Calculated properties

We ran rev-vdW-DF2 on the band of the antisymmetric C-H stretch of CH3 bonded to Si (4 modes per cell) at the reacting site after the step O-H* + SiMe3(NEt2) → O-SiMe2(NEt2)* + CH4 on SiO2(101) (α-cristobalite, 4.9 single silanols/nm²) (1.6 nm² cell) (remark: the product may have lower forms) and found that its mean length of the stretching bonds is 1.103 Å.